DFT results

[HSE06] niobium on the hafnium site near the interface of a-HfO₂ on a-SiO₂, 7-coordinated site (all O) in amorphous HfO₂, 0.2 Å away from interface 2 (remark: one site in one model; a metastable level; includes a wider rearrangement of the stack; not converged with the cell's size; this method missed its lab check): (-2/-3) charge transition level above the VBM of amorphous HfO₂ = 4.09 eV, depth of the (-2/-3) defect level below the conduction band edge of amorphous HfO₂ = 1.47 eV, (-2/-3) charge transition level above the VBM of amorphous SiO₂ = 4.55 eV, depth of the (-2/-3) defect level below the conduction band edge of amorphous SiO₂ = 2.92 eV